DFT results

ordered Sn₀.₇₅Si₀.₂₅O₂ [I4̄2m], in the unit cell of Zr₃SiO₈ / HSE06 / calculated bandgap energy 2.8 eV